{"compound": "monoclinic Si3C", "space_group": "C2/m", "system": "+1.5% isotropic strain within the (001) plane", "method": "PBEsol", "D(E) averaged from about 0.2 eV below to about 0.2 eV above EF [states/eV per atom]": 0.275}
{"compound": "tetragonal Ta2Pt3", "space_group": "I4/mmm", "method": "PBEsol", "volume [Å³/atom]": 16.2}
{"compound": "Li2CdGeSe2S2", "space_group": "P1", "method": "LAK", "calculated direct band gap [eV]": 2.962}
{"compound": "orthorhombic HfSiC2", "space_group": "Pmc21", "method": "PET-OMAD-S (machine-learned potential)", "enthalpy of formation [eV atom⁻¹]": -0.15}
{"compound": "monoclinic Sc2InAlN4", "space_group": "P2/m", "system": "+2.4% [100] uniaxial strain", "method": "PBEsol", "volume [Å³/atom]": 11.0}
{"compound": "TiGeO4", "space_group": "I-4m2", "system": "-1% biaxial strain in the (001) plane", "method": "Hartree-Fock", "calculated energy band gap [eV]": 13.62}
{"compound": "CuPt-ordered Ga2AsSb", "space_group": "R3m", "method": "HSE06", "remark": "doubtful: it includes the strain energy of another functional's geometry", "enthalpy of formation [eV atom⁻¹]": -0.32}
{"compound": "Mg2Cd3Te5", "space_group": "I-4m2", "method": "vdW-DF2", "enthalpy of formation [eV atom⁻¹]": -0.69}
{"compound": "orthorhombic LaYPt2", "space_group": "Amm2", "method": "PBEsol", "remark": "without LO-TO splitting", "highest optical phonon frequency at Γ [cm⁻¹]": 154}
{"compound": "rhombohedral Ag2PbCdCl6", "space_group": "R3", "method": "PBEsol", "static εr": 13.0}
{"compound": "Ge5Si3", "space_group": "P-4m2", "method": "HLE17", "calculated energy band gap [eV]": 0.91}
{"compound": "cubic ZnCd3Te4", "space_group": "P-43m", "method": "LDA", "energy relative to the composition-weighted average of CdTe and ZnTe in their F-43m forms [meV atom⁻¹]": 6.361}
{"compound": "ZnHg4STe4", "space_group": "Imm2", "method": "PET-MAD-S 1.6 (machine-learned potential)", "remark": "without LO-TO splitting", "highest optical phonon frequency at Γ [cm⁻¹]": 228}
{"compound": "cubic LiCaIrH6", "space_group": "F-43m", "method": "PBEsol", "remark": "doubtful: two programs disagree under PBEsol", "harmonic mean of the directional hole effective masses [m0]": 6.953}
{"compound": "cubic YHfPtPd", "space_group": "F-43m", "method": "MACE-MPA-0 (machine-learned potential)", "C11 [GPa]": 166.6, "C12 [GPa]": 111.2, "C44 [GPa]": -129.7}
{"compound": "cubic Ba2ZrTiO6", "space_group": "Fm-3m", "method": "PBEsol", "volume [Å³/atom]": 13.5}
{"compound": "trigonal WMo2S5Se", "space_group": "P3m1", "method": "rVV10", "lowest zone-center optical phonon frequency (negative if imaginary) [cm⁻¹]": 22.06}
{"compound": "orthorhombic IrAl7", "space_group": "Cmmm", "method": "HISS", "D(E) averaged from about 0.2 eV below to about 0.2 eV above EF [states/eV per atom]": 0.268}
{"compound": "monoclinic KRbTiF4Cl2", "space_group": "Cm", "method": "mBEEF", "enthalpy of formation [eV atom⁻¹]": -3.02}
{"compound": "tetragonal SrCd2Si2", "space_group": "I4/mmm", "method": "PBEsol", "density ρ [g/cm3]": 5.611, "nearest-neighbor distance averaged over all atoms [angstrom]": 2.707, "lattice constant a [angstrom]": 4.501, "lattice parameter c [angstrom]": 10.77, "average of the 5 shortest interatomic distances from the Si site [angstrom]": 2.641}
{"compound": "monoclinic Ta3NbAl4", "space_group": "Pm", "method": "HSE06", "D(E) averaged from about 0.2 eV below to about 0.2 eV above EF [states/eV per atom]": 0.353}
{"compound": "tetragonal YSc2Rh3", "space_group": "P4/mmm", "method": "r2SCAN", "Drude plasma energy ħω_p averaged over directions [eV]": 4.445, "intraband plasma frequency ωp (E ∥ ab) [eV]": 4.503, "intraband plasma frequency ωp (E ∥ c) [eV]": 4.326, "mean ρ0 × λ over crystal directions [10⁻¹⁶ Ω m²]": 16.82, "ρλ perpendicular to the c-axis [10⁻¹⁶ Ω m²]": 16.85, "bulk resistivity × MFP, c direction [10⁻¹⁶ Ω m²]": 16.74}
{"compound": "orthorhombic IrGe2", "space_group": "Pnnm", "method": "PBEsol", "D(E) averaged from about 0.4 eV below to about 0.4 eV above EF [states/eV per atom]": 0.411, "GH [GPa]": 73.15, "polycrystalline Young's modulus (Hill) [GPa]": 189.4, "Poisson's ratio νH in the Hill approximation": 0.295, "longitudinal wave velocity of the polycrystalline aggregate [km/s]": 4.773, "vt (polycrystal) [km/s]": 2.575}
{"compound": "hexagonal KTaSe2", "space_group": "P-6m2", "method": "PET-OMat-S+D3(BJ) (machine-learned potential)", "enthalpy of formation [eV atom⁻¹]": -0.96}